DFT results

| compound | symmetry | system | theory | remark | result |
|---|---|---|---|---|---|
| InGaAs<sub>2</sub> | P-4m2 | (100) surface plane, film 18.7 angstroms in thickness | PET-MAD-S 1.6 (machine-learned potential) | - | surface formation energy 0.6 J/m2 |
| scheelite-type SrMoO<sub>4</sub> | I4<sub>1</sub>/a | Rh-for-Mo substitution, Rh doping level: 25% | HSE | - | a 5.409 Å; c 12.12 Å; mean distance between the dopant and its 4 nearest neighbours 1.769 Å; change in average atomic volume 0.098 % |
| Fe<sub>7</sub>Co | I4/mmm | Ni-for-Fe substitution (site 1 of 3), substitution level 1/28 | GGA-PBEsol | - | a 3.955 Å; c 11.22 Å; mean distance between the dopant and its 8 nearest neighbours 2.436 Å; change in average atomic volume 0.318 % |
| LaPdZn | P31m | Y-for-La substitution, substitution level 1/9 | r2SCAN+SOC | - | density of states within about 0.4 eV of the Fermi energy 0.645 states/eV per atom |
| FeGeOSe | Pca2<sub>1</sub> | 2D form, number of layers: 1 | r2SCAN+rVV10 | not the ground state | cleavage energy 0.3 J/m2 |
| Zr5Ru6Al | C2/m | Hf substituting for Zr (site 3 of 3), 1 in 10 | GGA-PBEsol | - | density of states within about 0.4 eV of the Fermi energy 0.295 states/eV per atom |
| Pb<sub>4</sub>Sn<sub>4</sub>S<sub>2</sub>Te<sub>3</sub>Se<sub>3</sub> | P2/m | - | revTPSS | doubtful: it includes the strain energy of another functional's geometry | formation enthalpy -0.4 eV/atom |
| TiNbWAl<sub>9</sub> | Cm | Mo-for-Nb substitution, substitution level 1/5 | GGA-PBEsol | - | energy of substitution 0.5 eV |